{"formula": "M-phase (P21/c) ZrO2 (001) film with 6 layers of metal ions and vacuum on both sides", "case": "2×1 cell, bare, doped with 2 Al for Zr and 1 O vacancy per 54 Å² cell, dopants in the middle layers", "xc": "PBEsol on r2SCAN+rVV10 geometries", "remark": "not checked against measurements; the doped film is only metastable", "solution energy (taking up corundum and giving off monoclinic ZrO2) [eV per Al]": 1.115, "magnitude of the change on doping in the vacuum-level step [eV]": 0.00}
{"formula": "wurtzite GaN (10-10) slab model (space group P63mc, 6 cation layers, no substrate)", "case": "2×1 cell, bare, doped with 1 Al for Ga per 33 Å² cell, dopants in the middle layers", "xc": "one-shot HSE06 on r2SCAN+rVV10 orbitals and geometries", "remark": "not checked against measurements", "solution energy (taking up wurtzite AlN and giving off wurtzite GaN) [eV per Al]": 0.036}